Q: What does r²SCAN give for wurtzite AlN with Ca on 8.33% of the cation sites and Ti on 8.33% of the cation sites ((0001) film at -2% biaxial strain, one quasi-random Al40Ca4Ti4N48 cell) (remark: not checked against measurements)?
A: The ε_⊥(0) relative to c at fixed strain is 8.75 and the c-axis static dielectric constant, strain-clamped is 10.98.

Task: estimate the r²SCAN-D4//ωB97X-D3(BJ) result for gaseous [Al(NMe2)3]2 (name: tris(dimethylamido)aluminium dimer) (remark: this method's mean absolute error is over its lab check's limit).
Answer: vertical ionization energy 6.39 eV

Task: estimate the HSE06 on r²SCAN geometries result for an O atom (bonded to 2 In, 1 Ga and 1 Zn; 3.43 Å from the defect) at interstitial H (charge -1; as a hydroxyl; nearest metals In at 2.5 Å, In at 2.5 Å, In at 2.8 Å, Zn at 2.8 Å and In at 3.0 Å) in amorphous phase of InGaZnO4 (270 K/ps quench) (remark: such values missed their lab check; a learned potential made the glass; metals trap two of the electrons, and in HSE06 such forms are almost never as stable as charge +1).
Answer: electric quadrupole coupling constant C_Q of the O-17 nucleus -3.23 MHz

Q: What does r²SCAN molecular dynamics give for one impact of a neutral 5 eV F atom on rearranged form of amorphous SiO2 with F (incident along the normal, aimed at a point 0.1 Å from the highest Si atom, on a line that passes 0.89 Å from F 0.8 Å above the top and 0.10 Å from Si 0.4 Å below the top, slab at 0 K, depths below the host's highest atom, negative above it) (remark: one trajectory, not a mean; a learned potential made the glass)?
A: The slab KE at t = 71.3 fs is 1.29 eV, the slab KE at t = 106.9 fs is 2.45 eV, the slab KE at t = 145.9 fs is 2.45 eV, the slab KE at t = 184.9 fs is 2.26 eV and the slab KE at t = 223.9 fs is 2.75 eV.